## Cs2AgAl3F12 (space group R-3m)
HSE06 hybrid DFT results
calculated min. direct gap: 5.81 eV
calculated electronic band gap Eg with SOC included: 5.72 eV

## Fe2CrBr8 (space group Cm)
HSE06 hybrid DFT results
calculated min. direct gap: 1.50 eV